First-principles data

We ran r2SCAN on ZrIrZn in Cmcm and found that its Zr 4d partial density of states at the Fermi level per eV per Zr atom is 0.49, its Ir 5d partial density of states at the Fermi level per eV per Ir atom is 0.20 and its Zn 3d partial density of states at the Fermi level per eV per Zn atom is 0.009.
When Y7Ru2Se2 in Imm2 is calculated with r2SCAN, the Y 4d partial density of states at the Fermi level per eV per Y atom is 0.58, the Ru 4d partial density of states at the Fermi level per eV per Ru atom is 0.33 and the Se 4p partial density of states at the Fermi level per eV per Se atom is 0.067.
When AlSnSe2 in I4/mcm is calculated with r2SCAN+rVV10, the Al 3p partial density of states at the Fermi level per eV per Al atom is 0.079, the Sn 5s partial density of states at the Fermi level per eV per Sn atom is 0.053, the Sn 5p partial density of states at the Fermi level per eV per Sn atom is 0.77 and the Se 4p partial density of states at the Fermi level per eV per Se atom is 0.040.
When CaPd3Au in Imma is calculated with r2SCAN, the Ca 3d partial density of states at the Fermi level per eV per Ca atom is 0.11, the Pd 4d partial density of states at the Fermi level per eV per Pd atom is 0.49 and the Au 5d partial density of states at the Fermi level per eV per Au atom is 0.079.